Calculated properties

Compound & System & Functional & Remark & Result \\
\hline
ZrCl4 on the unhydrogenated diamond(100) (2×1) surface with symmetric C–C dimers & 0.99 intact molecules per nm² & RPBE-D3//r2SCAN+rVV10 & the same calculation in r2SCAN+rVV10 missed its lab check; partly dissociated, with a bond stretched by over 18% & adsorption energy (negative if bound) -1.15 eV \\
amorphous In-Zn oxide (In:Zn = 1:5) & Zn atom (neighbours O at 1.94, 1.96, 1.96 and 2.11 Å; nearest metal Zn at 2.72 Å; 2.5 Å from the defect) at an O vacancy (charge +2; the missing O was bonded to 4 Zn; nearest metals Zn at 2.1 Å, Zn at 2.4 Å, Zn at 2.5 Å, Zn at 3.1 Å and Zn at 3.2 Å) & HSE06 on r2SCAN geometries & such values missed their lab check; a learned potential made the glass; includes a lasting rearrangement of the glass & quadrupole coupling C_Q of ⁶⁷Zn 21.1 MHz; field-gradient asymmetry η 0.56 \\